DFT results

formula & symmetry & method & polarization-dependent absorption edge shift [eV] & ε_∞ (IPA) & photovoltaic efficiency limit for an absorber thickness of 500 nm [%] & absorption coefficient at 589 nm [per μm] \\
\hline
AgZnGaTe3 & No. 8 & r2SCAN with independent particles and HSE06's gap & 0.47 & 8.60 & 27.8 & 5.25 \\